DFT results

O vacancy with added H near the interface of orthorhombic Hf0.5Zr0.5O2(100) on amorphous SiO2, depth into orthorhombic Hf0.5Zr0.5O2 from interface 1: 3.0 Å by HSE06 (remark: one site in one model; a nearby site is lower; a lower state of another sort isn't counted; the passivant doesn't stay bonded at the defect; its depth differs with its charge; not checked against measurements) -> binding energy (positive if bound) relative to a free H atom (Fermi level at the VBM of orthorhombic Hf0.5Zr0.5O2) 5.41 eV, binding energy (positive if bound) relative to a free H atom (Fermi level at mid-gap of orthorhombic Hf0.5Zr0.5O2) 2.63 eV
substitutional N on the Si site with added H near the HfO2/Si(001) interface, interface 1 (HfO2 on the upper Si(001) face), 1.8 Å into the Si by HISS (remark: one site in one model; includes a wider rearrangement of the stack; its depth differs with its charge; not checked against measurements) -> hydrogen binding energy (positive when bound, relative to the free atom) for a charge-conserving reaction at q = 0 5.20 eV, energy gained on binding a free hydrogen atom when the Fermi level lies at the valence band maximum of silicon 4.43 eV, H binding energy with respect to the isolated atom, Fermi energy at the centre of the Si band gap (positive if binding is favourable) 3.73 eV, binding energy E_b with respect to a free H atom (E_F at the Si CBM, E_b > 0 if bound) 3.02 eV
(V_N + H) near the interface of polar-oriented GaN with overlying Si3N4, Ga-face (0001) GaN/a-Si3N4 interface 1, 5.1 Å into the Si3N4 by HISS (remark: one site in one model; includes a wider rearrangement of the stack; its rebonding leaves an atom further out short of a bond; the passivant doesn't stay bonded at the defect; its depth differs with its charge; not checked against measurements) -> E_bind(H) (relative to the isolated atom, ε_F at the VBM of GaN, positive if exothermic) 3.46 eV
P vacancy decorated with H near the Al2O3 on In-terminated InP(001) interface, 2.0 Å below interface 1 on the InP side, top Al2O3/cation-terminated InP(001) interface by HSE06 (remark: one site in one model; includes a wider rearrangement of the stack; the passivant doesn't stay bonded at the defect; its depth differs with its charge; not checked against measurements) -> E_bind(H) (relative to the isolated atom, ε_F at the VBM of InP, positive if exothermic) 2.72 eV, energy released on binding a free H atom with the Fermi level in the middle of the InP band gap 2.06 eV
Si dangling bond (backed by three O) with added H near the interface of SiO2 on Si(001) under 1.5% biaxial tension, in the amorphous SiO2, 3.6 Å away from interface 2 by r2SCAN (remark: one site in one model; a lower structure may be missing; the same calculation in HSE06 missed its lab check) -> hydrogen binding energy (positive when bound, relative to the free atom) for a charge-conserving reaction at q = 0 4.22 eV, energy gained on binding a free hydrogen atom when the Fermi level lies at the valence band maximum of silicon 4.22 eV, H binding energy with respect to the isolated atom, Fermi energy at the centre of the Si band gap (positive if binding is favourable) 4.22 eV, binding energy E_b with respect to a free H atom (E_F at the Si CBM, E_b > 0 if bound) 4.22 eV
W replacing Ga, with added H, close to the interface of the a-SiO2/a-InGaZnO4 heterostructure, model no. 2, in the amorphous InGaZnO4, 6.8 Å away from interface 1 by HISS (remark: one site in one model; includes a wider rearrangement of the stack; an unsure charge correction; not checked against measurements) -> binding energy of H relative to a free H atom (positive if bound), Fermi level at the VBM of amorphous InGaZnO4 5.78 eV, H binding energy with E_F at midgap of a-InGaZnO4 (free-atom reference, positive = bound) 4.01 eV, hydrogen binding energy (positive when bound, relative to the free atom) for E_F at the bottom of the conduction band of amorphous InGaZnO4 2.23 eV
O-deficient site (V_O) with added H close to the a-ZrO2/a-Al2O3 interface, in the amorphous Al2O3, 0.1 Å away from interface 1 by r2SCAN (remark: one site in one model; not checked against measurements) -> hydrogen binding energy (positive when bound, relative to the free atom) for a charge-conserving reaction at q = -1 3.29 eV
Si on Ga's site with added H near the interface of Al2O3 on GaN(0001), 3.5 Å into the GaN from interface 1, the Ga face, (0001), of GaN against Al2O3 by r2SCAN (remark: one site in one model; not checked against measurements) -> energy released on binding a free H atom with the Fermi level at the bottom of the GaN conduction band 1.06 eV
substitutional carbon (C_O) with additional hydrogen near the a-HfO2/a-In3GaZn2O8 heterointerface, in the amorphous In3GaZn2O8, 0.5 Å away from interface 1 by HISS (remark: one site in one model; the defect moves or rebonds away from this site; the passivant doesn't stay bonded at the defect; not checked against measurements) -> binding energy of H relative to a free H atom (positive if bound), Fermi level at the VBM of amorphous In3GaZn2O8 5.29 eV, H binding energy with E_F at midgap of a-In3GaZn2O8 (free-atom reference, positive = bound) 3.70 eV
C on O's site with added H near the interface of amorphous Al2O3 on amorphous InGaZnO4, 1.2 Å into the amorphous InGaZnO4 from interface 1 by r2SCAN (remark: one site in one model; includes a wider rearrangement of the stack; not checked against measurements) -> hydrogen binding energy (positive when bound, relative to the free atom) for a charge-conserving reaction at q = +4 1.30 eV, hydrogen binding energy (positive when bound, relative to the free atom) for a charge-conserving reaction at q = +3 3.40 eV
an N vacancy with added H near the interface of pseudomorphic Al0.25Ga0.75N on GaN(0001), 1.6 Å into the Al0.25Ga0.75N from interface 2, the N face, (000-1), of GaN against Al0.25Ga0.75N by HISS (remark: one site in one model; not checked against measurements) -> hydrogen binding energy (positive when bound, relative to the free atom) for a charge-conserving reaction at q = +1 1.44 eV, hydrogen binding energy (positive when bound, relative to the free atom) for a charge-conserving reaction at q = 0 2.58 eV, energy released on binding a free H atom with the Fermi level at the bottom of the GaN conduction band 2.30 eV
an As vacancy with added H near the interface of Al2O3 on Ga-terminated GaAs(001), 1.7 Å into the GaAs from interface 1, the upper cation-terminated (001) face of GaAs against Al2O3 by r2SCAN (remark: one site in one model; includes a wider rearrangement of the stack; the passivant doesn't stay bonded at the defect; its depth differs with its charge; not checked against measurements) -> energy released on binding a free H atom with the Fermi level at the bottom of the GaAs conduction band 2.95 eV
N on C's site with added H near the interface of nitrided SiO2 on the polar faces of 4H-SiC, 6.4 Å into the 4H-SiC from interface 1, the Si face, (0001), of 4H-SiC against nitrided SiO2 by r2SCAN (remark: one site in one model; not checked against measurements) -> energy gain on capture of a neutral H atom from vacuum (Fermi level at the centre of the 4H-SiC gap, positive if exothermic) 0.68 eV, binding energy relative to an isolated H atom with the Fermi level at the conduction band minimum of 4H-SiC (positive = bound) 1.99 eV
H added to a regular Ge-Ge bond near the nitridated GeO2/Ge(001) interface, 1.1 Å from interface 2 on the Ge side by HISS (remark: one site in one model; the passivant doesn't stay bonded at the defect; not checked against measurements) -> energy gained on binding a free hydrogen atom when the Fermi level lies at the valence band maximum of germanium 2.64 eV, H binding energy with respect to the isolated atom, Fermi energy at the centre of the Ge band gap (positive if binding is favourable) 2.17 eV
(V_O + H) near the interface of amorphous SiO2 with overlying monoclinic HfO2(001), 5.9 Å from interface 1, on the monoclinic HfO2 side by r2SCAN (remark: one site in one model; the passivant doesn't stay bonded at the defect; its depth differs with its charge; not checked against measurements) -> hydrogen binding energy (positive when bound, relative to the free atom) for a charge-conserving reaction at q = +2 1.30 eV, binding energy (positive if bound) relative to a free H atom (Fermi level at the VBM of monoclinic HfO2) 4.02 eV
substitutional nitrogen (N_O) with additional hydrogen near the a-HfO2/a-In2O3 heterointerface, in the amorphous In2O3, 5.5 Å away from interface 1 by HISS (remark: one site in one model; includes a wider rearrangement of the stack; an unsure charge correction; the passivant doesn't stay bonded at the defect; not checked against measurements) -> hydrogen binding energy (positive when bound, relative to the free atom) for a charge-conserving reaction at q = +4 2.22 eV, binding energy of H relative to a free H atom (positive if bound), Fermi level at the VBM of amorphous In2O3 6.54 eV, H binding energy with E_F at midgap of a-In2O3 (free-atom reference, positive = bound) 5.06 eV, hydrogen binding energy (positive when bound, relative to the free atom) for E_F at the bottom of the conduction band of amorphous In2O3 3.58 eV
W on Zn's site with added H near the interface of amorphous Al2O3 on amorphous InGaZn4O7, 0.0 Å into the amorphous Al2O3 from interface 1 by HISS (remark: one site in one model; the passivant doesn't stay bonded at the defect; its depth differs with its charge; not checked against measurements) -> hydrogen binding energy (positive when bound, relative to the free atom) for a charge-conserving reaction at q = +4 2.90 eV, hydrogen binding energy (positive when bound, relative to the free atom) for a charge-conserving reaction at q = +3 2.56 eV, hydrogen binding energy (positive when bound, relative to the free atom) for a charge-conserving reaction at q = +1 1.69 eV, binding energy of H relative to a free H atom (positive if bound), Fermi level at the VBM of amorphous InGaZn4O7 5.00 eV, H binding energy with E_F at midgap of a-InGaZn4O7 (free-atom reference, positive = bound) 3.30 eV
(V_O + H) near the interface of polar-oriented GaN with overlying SiO2, Ga-face (0001) GaN/a-SiO2 interface 1, 5.8 Å into the SiO2 by HISS (remark: one site in one model; not checked against measurements) -> hydrogen binding energy (positive when bound, relative to the free atom) for a charge-conserving reaction at q = 0 2.40 eV, energy released on binding a free H atom with the Fermi level at the bottom of the GaN conduction band 3.44 eV
O-deficient site (V_O) with added H close to the a-ZrO2/a-SiO2 interface, in the amorphous ZrO2, 1.2 Å away from interface 1 by r2SCAN (remark: one site in one model; the defect moves or rebonds away from this site; a lower structure may be missing; the passivant doesn't stay bonded at the defect; includes a wider rearrangement of the stack; an unsure charge correction; its depth differs with its charge; not checked against measurements) -> binding energy of H relative to a free H atom (positive if bound), Fermi level at the VBM of amorphous ZrO2 5.24 eV, H binding energy with E_F at midgap of a-ZrO2 (free-atom reference, positive = bound) 3.24 eV
W on Ga's site with added H near the interface of amorphous Al2O3 on β-Ga2O3(-201), 7.0 Å into the β-Ga2O3 from interface 1 by r2SCAN (remark: one site in one model; the passivant doesn't stay bonded at the defect; its depth differs with its charge; not checked against measurements) -> hydrogen binding energy (positive when bound, relative to the free atom) for a charge-conserving reaction at q = +2 1.82 eV, hydrogen binding energy (positive when bound, relative to the free atom) for a charge-conserving reaction at q = +1 1.28 eV, binding energy (positive if bound) relative to a free H atom (Fermi level at the VBM of β-Ga2O3) 3.43 eV, binding energy (positive if bound) relative to a free H atom (Fermi level at the CBM of β-Ga2O3) 1.28 eV
Si vacancy with added H near the interface of Si4O5N2 on Si(001), 1.0 Å from interface 1 on the Si side by HISS (remark: one site in one model; its rebonding leaves an atom further out short of a bond; the passivant doesn't stay bonded at the defect; not checked against measurements) -> hydrogen binding energy (positive when bound, relative to the free atom) for a charge-conserving reaction at q = +2 2.38 eV
substitutional Pt on the Si site with added H near the Si3N4/Si(001) interface, 3.9 Å from interface 1 on the Si side by HSE06 (remark: one site in one model; not checked against measurements) -> hydrogen binding energy (positive when bound, relative to the free atom) for a charge-conserving reaction at q = +1 2.27 eV, hydrogen binding energy (positive when bound, relative to the free atom) for a charge-conserving reaction at q = 0 2.05 eV, hydrogen binding energy (positive when bound, relative to the free atom) for a charge-conserving reaction at q = -1 2.43 eV, hydrogen binding energy (positive when bound, relative to the free atom) for a charge-conserving reaction at q = -2 2.46 eV, energy gained on binding a free hydrogen atom when the Fermi level lies at the valence band maximum of silicon 2.27 eV, H binding energy with respect to the isolated atom, Fermi energy at the centre of the Si band gap (positive if binding is favourable) 2.08 eV
O-deficient site (V_O) with added H close to the a-HfO2/a-InGaZnO4 interface, in the amorphous HfO2, 5.7 Å away from interface 1 by HSE06 (remark: one site in one model; a lower structure may be missing; not checked against measurements) -> hydrogen binding energy (positive when bound, relative to the free atom) for a charge-conserving reaction at q = +2 -0.16 eV
an O vacancy with added H near the interface of amorphous Al2O3 on amorphous SiO2, 0.5 Å into the amorphous SiO2 from interface 1 by HSE06 (remark: one site in one model; includes a wider rearrangement of the stack; the passivant doesn't stay bonded at the defect; an unsure charge correction; its depth differs with its charge; not checked against measurements) -> binding energy of H relative to a free H atom (positive if bound), Fermi level at the VBM of amorphous Al2O3 5.10 eV